First-principles data

| Crystal | Symmetry | System | experiment | Theory | Remark | Result |
|---|---|---|---|---|---|---|
| cubic K3Sb | #225 | - | band gap 1.4 eV (cubic, p-type photocathode) | hybrid DFT (HSE06) | - | computed band gap 1.47 eV |
| Sr2AuGaSi2 | #44 | - | - | DFT (PBE) | - | volume 24.8 Å³/atom |
| Zr2TiZn | #225 | - | - | DFT (PBE) | - | volume 19.5 Å³/atom |
| MgBe2As2 | #164 | - | - | DFT (r2SCAN) | - | magnetic moment 0.00 μB/atom |
| ErPt2Au | #123 | - | - | DFT (r2SCAN) | 4f moments left out | magnetic moment 0.00 μB/atom |
| ThMgCo4 | #216 | - | - | DFT (r2SCAN) | - | largest atomic moment 1.39 μB; magnetisation 0.57 T; size of the spin polarisation at Fermi level 77 %; lead of parallel spins over the best other order 10 meV per magnetic atom |
| hexagonal ZnTiO3 | - | - | density 5.12 g/cm³ (298 K) | r2SCAN+rVV10 | - | density 5.24 g/cm³; energy above competing phases -4 meV/atom; cohesive energy 5.74 eV/atom |
| RbFeBr3 | #221 | - | - | hybrid DFT (HSE06) | - | computed band gap 3.12 eV |
| LiAuO2 | #12 | - | - | hybrid DFT (HSE06) | - | computed band gap 3.00 eV |
| Hf5C4S | #194 | - | - | DFT (PBE) | - | shear modulus 145.4 GPa; Young's modulus 352 GPa |
| GdSc4N5 | #12 | - | - | DFT (r2SCAN) | - | bulk modulus 194 GPa |
| Cu3ScS3 | #11 | - | - | hybrid DFT (HSE06) | - | magnetic moment 0.00 μB/atom |
| FeGaGe | #129 | double counting: fixed, kelvin: 600 | - | PBEsol+DMFT at 600 K with a fixed double counting | - | magnetic ions' share of the states at the poorer edge of the gap by DMFT, taken as 0 if there is no gap or a wide band sets it 0.0 % |
| CuCo2F6 | C2/m | - | - | r2SCAN+U | - | density 4.79 g/cm³; energy above competing phases 50 meV/atom |
| Ag2O2(CO3) | #44 | - | - | DFT (r2SCAN) | - | volume 15.9 Å³/atom |
| WMoF6 | #123 | - | - | r2SCAN+U | - | density 4.67 g/cm³ |
| MnS | P63/mmc | - | - | DFT (r2SCAN) | - | largest altermagnetic splitting 0.87 eV; mean altermagnetic splitting 0.205 eV; lead of the best altermagnetic order over the best other 26.5 meV per magnetic atom |
| Rb2SmScTe4 | R-3m | - | - | DFT (PBEsol) | - | formation energy -1.29 eV/atom |
| CaPt3Be2 | #191 | - | - | DFT (r2SCAN) | - | formation energy -0.93 eV/atom |
| SbO2F | Cmc21 | - | - | r2SCAN+rVV10 | - | bulk modulus 64 GPa |
| InMoF4 | I41md | - | - | r2SCAN+U | - | formation energy -2.36 eV/atom |
| Li8IrO6 | R-3 | - | - | DFT (r2SCAN) | - | volume 8.3 Å³/atom |
| FeTaO4 | #113 | - | - | r2SCAN+rVV10 | - | magnetic moment 0.00 μB/atom |
| NaCaRh4 | #216 | - | - | DFT (r2SCAN) | - | largest atomic moment 0.34 μB; magnetisation 0.14 T; size of the spin polarisation at Fermi level 17 %; lead of parallel spins over the best other order 14 meV per magnetic atom |